compound, space group, case, method, remark, result
(10-10) hcp Pd surface, P63/mmc, thickness t = 18.8 Å, DFT (PBEsol), -, mean distance to the nearest neighbour 2.694 Å; distance between the film's outermost nuclei 16.91 Å; shortest distance between two atoms 2.665 Å
ZrSiGeO6, P2, -, revPBE, doubtful: it includes the strain energy of another functional's geometry, energy of mixing from ZrSi2O6 and ZrGe2O6 in the C222 structure 6.47 meV/atom
Hf2TiN3, R32, -, DFT (PBE), doubtful: it includes the strain energy of another functional's geometry, formation energy -1.3 eV per atom
(0001) NiCo2 surface, P-3m1, thickness t = 12.0 Å, vdW-DF2, doubtful: it includes the strain energy of another functional's geometry, surface energy 1.9 J/m²
(0 0 1) C54 TiSi2 surface, -, thickness t = 4.2 Å, DFT-LDA, doubtful: it includes the strain energy of another functional's geometry, surface energy 2.2 J/m²
Al2In3As5, R3m, "indium-site magnesium (MgIn) (site 2 of 3), 1 of 12 replaced", DFT-LDA, doubtful: it includes the strain energy of another functional's geometry, substitution energy -0.1 eV
Zn3Mg2O5, R3m, -, MACE-MPA-0 (machine-learned potential), -, shear modulus (Hill average) 44.73 GPa; Young's modulus (Hill average) 119.8 GPa; elastic constant C11 204.2 GPa; elastic constant C12 94.10 GPa; elastic constant C13 76.74 GPa; elastic constant C33 209.5 GPa
TiN, -, -, WC, -, density of states within about 0.2 eV of the Fermi level 0.399 states/eV per atom; mean Fermi velocity 7.394 10⁵ m/s